monoclinic HgCrTeO6 (space group C2/c), double counting: following, kelvin: 600 by r2SCAN+DMFT at 600 K, paramagnetic -> maximum persistent local magnetic moment along one axis in the paramagnetic state (DMFT) 1.97 μ_B, maximum instantaneous local moment along a single axis (DMFT) 2.31 μ_B
tetragonal cupric chromite (space group I41/amd), double counting: fixed, kelvin: 600 by r2SCAN+DMFT at 600 K with a fixed double counting, paramagnetic -> maximum persistent local magnetic moment along one axis in the paramagnetic state (DMFT) 2.86 μ_B